First-principles data

Formula  Space group  Case  Theory  Remark  Result
substitutional Li on the Ru site in amorphous Ru50Zr50  -  averaged over sites  PBEsol on r2SCAN geometries  not checked against measurements; a learned potential made the glass  substitutional formation energy referenced to bulk Li and bulk Ru 0.87 eV
F-43m AlSb containing 2.7×10²⁰ cm⁻³ of Ge_Sb defects (1.56% of Sb sites)  -  ordered doping with neutral centers, lattice parameters constrained to undoped r2SCAN+rVV10 values, excluding spin-orbit coupling  LAK on r2SCAN geometries  not checked against measurements  energy separation of the L valley from the lowest conduction band minimum in the undoped crystal 0.216 eV; change with doping in the height of the L valley above the conduction band edge -0.005 eV; conduction band energy at the Γ point with respect to the CBM in the pristine host 0.706 eV; change with doping in the energy of the zone-centre valley relative to the conduction band edge -0.017 eV
perovskite SrZrO3 with 1 Al for Zr and 1 interstitial H in 8 formula units  -  lowest arrangement found, stress-free, space group P1, pseudocubic axes a ≤ b ≤ c, single domain at 0 K and fixed strain  DFT (LDA)  the same calculation in r2SCAN+rVV10 missed its lab check; the cell is polar, so this may be a frozen ferroelectric's response  average static dielectric constant 38.4; static εr (E ∥ a) 40.3; b-axis static dielectric constant 34.9; static permittivity parallel to the c axis 40.1
monoclinic zirconium oxide  P21/c  Ti–O complex (Ti_Zr–O_i), charge -1, spin 1/2, about C1 symmetry, nucleus: Ti with 7 O at 1.84 to 2.61 Å, part of the defect, 3.64 Å from the atom with the most spin  DD-PBE0 on HSE06 geometries  not checked against measurements; this charge is never the stable one; the sign means little, as η is near 1  ⁴⁷Ti quadrupolar coupling constant -25.9 MHz
the first transition state in the aqueous cleavage of the Ge-Ge bond of Ge(OGeH3)3-GeH3 (a cluster model of germanium under its native oxide) by HF  -  3 further explicit waters, etchant at 1 mol/L, associative path; at this point: Ge-F forms and 2 H transfers  B3LYP-D4/C-PCM  -  Ge–Ge(leaving group) distance 2.425 Å; imaginary frequency (absolute value) 530 1/cm; internuclear distance of the nascent Ge–F bond 2.664 Å; angle between the forming bond and the leaving-group bond 71 °
a-InGaO (In:Ga = 1:2)  -  O atom (neighbours Ga at 1.85 Å (which has 4 O), Ga at 1.89 Å (5 O), In at 2.28 Å (6 O)), melt-quench model no. 1, without defects, 1 eV smearing, energy calibration from the experimental ZnO peak position  r2SCAN with half a core hole  such values missed their lab check; a learned potential made the glass  photon energy at which the O K-edge absorption cross section first reaches 0.25 Mb 532.24 eV; center of gravity of the O K-edge absorption from 528 to 548 eV 538.91 eV; energy of the 1st of 3 peaks in the oxygen K-edge X-ray absorption spectrum 534.5 eV; energy of the 2nd of 3 peaks in the O K-edge XANES 538.5 eV; O K-edge absorption peak energy (3rd of 3 peaks) 541.2 eV
interstitial Pt in amorphous Cu50Zr50  -  relaxation started from the biggest holes in the network, averaged over sites  PBEsol on r2SCAN geometries  not checked against measurements; a learned potential made the glass  heat of solution relative to bulk Pt -1.65 eV
zero-bias junction of FE Hf0.5Zr0.5O2(001) (Pca2_1) with N-terminated WN(0001) on both sides  -  8-cation-plane slab with ordered cations, WN in the NiAs structure epitaxially strained to the slab, atomically abrupt contacts, no domain walls, zero of polarization at cubic fluorite  LDA on r2SCAN+rVV10 geometries  not checked against measurements; the electrode is strained by up to 7.2%; the relaxation didn't fully converge; an electrode reconstructed  out-of-plane electric field Ez inside the film (negative if antiparallel to P) 10.2 MV/cm
monoclinic-phase HfO2(010) capacitor with Mo(110) electrodes and 5.6 excess O atoms per nm²  -  O atom (bonded to 1 Hf at 1.97 Å and 2 Mo at 1.98 to 2.08 Å; 3.0 Å from the defect's centre; 1.3 Å outside the electrode's outer plane) at interstitial O (3.8 Å into the monoclinic HfO2(010) from the electrode's outer plane) in a stack  PBEsol ΔSCF on r2SCAN geometries  atoms' shifts narrowly missed their lab check; one small model of the interface; includes a wider rearrangement of the stack; atoms move off their sites; the shift's zero is unsure by a few tenths of an eV  O 1s binding energy minus its mean over atoms 3 to 5.5 Å from the metal in monoclinic HfO2(010) without the defect -0.52 eV; O 1s ΔBE, initial-state part (ref. mean line 3–5.5 Å from the metal in defect-free m-HfO2(010)) 0.22 eV; final-state (screening) component of the O 1s binding-energy shift with respect to the mean peak position 3–5.5 Å from the metal in monoclinic HfO2(010) without the defect -0.74 eV
beta-Ga2O3 (C2/m) containing 3.2×10²¹ arsenic atoms per cubic centimeter in place of 8.33% of its gallium atoms  -  periodic supercell, dopant charge state q = 0, site next to 6 O, undoped r2SCAN cell parameters, site point group m, SOC not included  DFT-r2SCAN  not checked against measurements  CB velocity ratio (doped/undoped, corrected for zone folding, at the EF expected for 1 e⁻ per dopant) 0.94; unfolded CB spectral weight at EF assuming 1 e⁻ per dopant 79 %; site-projected CB weight on As (at the filling level for 1 electron/dopant) 4.2 %; projected weight of the undoped conduction band on the atom to be replaced, at the level one electron per dopant would reach 4.0 %
zinc-blende indium(III) phosphide  -  P–Si complex (P_In–Si_In), charge +1, atom: Si with 4 P at 2.20 to 2.31 Å, part of the defect  HSE06 ΔSCF on r2SCAN geometries  such values missed their lab check; one k-point can split like atoms by about 0.3 eV; the frozen core may make Si's shifts 10 to 20% too large  ΔEB(Si 2p) relative to Si_In (q = +1) -0.53 eV
C  Fd-3m  Y on C's site, charge 0, spin 1/2, about Cs symmetry, nucleus: C with 4 C at 1.51 to 1.56 Å, 2.19 Å from the atom with the most spin, mean of 2 alike  DD-PBE0 on HSE06 geometries  -  ¹³C Fermi contact term a 28.2 MHz; b(¹³C) (where A∥ = a + 2b) 2.91 MHz; spin density integrated over the atom's Voronoi cell 0.025 electrons
chlorine-passivated Si(100)-2×1 surface with a single Cl on every dimer atom  -  B atom (in BH3; bonded to 3 H, and to 2 Si of the surface) of reacted BH3 (inserted into a surface Si-Si bond), coverage 0.85 × 10¹⁴ cm⁻²  PBEsol ΔSCF on r2SCAN+rVV10 geometries  its lab check passed, but had no case like this; other products may be lower  BE(B 1s) relative to E_vac of the surface prior to adsorption (single-line experimental calibration) 193.97 eV
Mn_Sc at the Al3Sc(111)//Ti(0001) CSL interface  -  interface of 1:4 surface cells, lattices rotated 0° relative to each other, Ti strain components -1.6% and -1.6%, one Sc atom per 0.87 nm² replaced by the solute at 3.6 Å from the interface  DFT-r2SCAN  not checked against measurements; an idealized interface, with no sites tried inside the Ti  segregation energy relative to a substitutional site in bulk Al3Sc (negative = favorable segregation) -0.10 eV
bare (111)-oriented Rh  -  band of the Rh-O stretch of O bonded to Mo and Rh (2 modes per cell) at the reacting site before the step MoO2Cl* → MoO2* + Cl* (earlier: MoO2Cl2 dissociates at its bond to Cl), 1.0 nm² per periodic cell  r2SCAN+rVV10  -  d_avg of the bonds involved in the stretching mode 2.104 Å; Cartesian force constant of the bonded pair projected onto the bond axis 5.0 eV/Å²
the reactant complex of the gas-phase ligand exchange Rh(Me-amd)(CO)2 + Al(CH3)3 → Rh(CH3)(CO)2 + Al(Me-amd)(CH3)2  -  singlet; Me-amd: N,N'-dimethylacetamidinate  ωB97X-D3(BJ)  -  Rh–N distance (bond broken in the reaction) 2.07 Å; Mayer bond index of the Rh-N bond that the reaction cleaves 0.73; Al–C distance (bond broken in the reaction) 1.98 Å; Mayer bond index of the Al-C bond that the reaction cleaves 1.04; distance between the Rh and C atoms that become bonded in the reaction 3.51 Å; Rh-C Mayer bond order (bond formed by the reaction) 0.00